According to DFT-r2SCAN, NaBiB₂O₅ (C2, monoclinic) has an electron mass (at 28° from [10−1]) of 0.63 m_e, an electron mass (along [101]) of 1.1 m_e and an electron mass (along b) of 1.7 m_e.